DFT results

Within r2SCAN+rVV10, a gain peak (mostly the Sn-H stretch of SnH bonded to three Si) in the infrared difference spectrum (after less before, reacting groups only, field normal to the surface, 20 cm-1 line width) of the step GeH4(g) → GeH3* + H* (at the two atoms of one dimer (bare Si and bare Sn)) on clean, 2×1-reconstructed (001) face of silicon (2.4 nm² supercell) (remark: not checked against measurements; the product may have lower forms) is found to have an infrared intensity per cell of a single line as high as the gain peak of 33 km/mol.
Within r2SCAN+rVV10, a gain peak (mostly the antisymmetric C-H stretch of CH3 bonded to N; the lower in wavenumber of 2 such) in the infrared difference spectrum (after less before, reacting groups only, field normal to the surface, 20 cm-1 line width) of the step Hf(NMe2)4 → Hf(NMe2)3* + NMe2* on adsorbate-free Ru(0001) (1.0 nm² supercell) (remark: not checked against measurements; the product may have lower forms) is found to have an infrared intensity per cell of a single line as high as the gain peak of 37 km/mol.
A gain peak (mostly the O-H stretch of weakly hydrogen-bonded OH bonded to Si) in the infrared difference spectrum (after less before, reacting groups only, field normal to the surface, 20 cm-1 line width) of the step O-SiMe3* + AlMe2(OiPr) → O-AlMe(OiPr)* + SiMe4 (earlier: SiMe3(NMe2) binds at O-H and loses NMe2 as HNMe2) on α-cristobalite SiO2(101) with 4.9 single silanols per nm² (1.6 nm² cell) was studied in r2SCAN+rVV10 (remark: not checked against measurements; the product may have lower forms), where its infrared intensity per cell of a single line as high as the gain peak equals 18 km/mol.
A gain peak (mostly the antisymmetric C-H stretch of CH3 bonded to Si) in the infrared difference spectrum (after less before, reacting groups only, field normal to the surface, 20 cm-1 line width) of the step SiMe2(NMe2)2 → SiMe2(NMe2)* + NMe2* on bare α-Al2O3(0001) (1.4 nm² cell) was studied in r2SCAN+rVV10 (remark: not checked against measurements; other bonds also changed, which the equation doesn't show; the product may have lower forms), where its infrared intensity per cell of a single line as high as the gain peak equals 4.6 km/mol.
A gain peak (mostly the O-H stretch of hydrogen-bonded OH bonded to Si) in the infrared difference spectrum (after less before, reacting groups only, field normal to the surface, 20 cm-1 line width) of the step O-Si(SiCl3)Cl2* + H2O → O-Si(SiCl3)Cl(OH)* + HCl (earlier: Si2Cl6 binds at O-H and loses Cl as HCl; SiCl3 = trichlorosilyl) on a-InGaZnO4 terminated by OH at an areal density of 6.9 nm⁻² (1.2 nm² supercell) was studied in r2SCAN+rVV10 (remark: not checked against measurements; one small patch, and a learned potential made the glass; the product may have lower forms), where its infrared intensity per cell of a single line as high as the gain peak equals 190 km/mol.
A gain peak (mostly the antisymmetric C-H stretch of CH3 bonded to C; the lower in wavenumber of 2 such) in the infrared difference spectrum (after less before, reacting groups only, field normal to the surface, 20 cm-1 line width) of the step ZnEt2 → ZnEt* + Et* on bare Ir(111) (1.0 nm² cell) was studied in r2SCAN+rVV10 (remark: not checked against measurements; noisy force constants; the product may have lower forms), where its infrared intensity per cell of a single line as high as the gain peak equals 16 km/mol.